First-principles data

Calculations on the O self-interstitial (O(i)) in monoclinic Sr2Ge3O8 (C2/m) (at the chemical potential limit most favorable to the defect) with r2SCAN with HSE06 band edges yield a formation energy (charge +2, Fermi level at VBM) of 0.32 eV, a formation energy (charge +1, Fermi level at VBM) of 0.84 eV, a formation energy (charge 0, Fermi level at VBM) of 2.00 eV, a formation energy (charge -1, Fermi level at VBM) of 5.58 eV and a formation energy (charge -2, Fermi level at VBM) of 8.29 eV.
Calculations on a Te-on-Zn antisite (Te(Zn)) in monoclinic ordered Cd0.5Zn0.5Te (Cm) (site 2a: 0.49 0 0.49) with hybrid DFT (HSE06) yield a (-1/-2) thermodynamic transition level above the valence band edge of 1.47 eV and a (-1/-2) thermodynamic transition level below the conduction band edge of 0.36 eV.